Computed values

According to r²SCAN, the N_2O≡Si• dangling bond with added F, near the Si2N2O/Si(001) interface (z = 3.5 Å into amorphous Si2N2O, with z = 0 at interface 1) (remark: one site in one model; the site was built around H, so may be tight; a lower structure may be missing; not checked against measurements) has a passivation reaction energy (negative if exothermic) exchanging atoms with F2 molecules (Fermi level at mid-gap of Si) of -5.90 eV and a passivation reaction energy (negative if exothermic) from HF, releasing 1/2 H2 (Fermi level at mid-gap of Si) of -3.08 eV.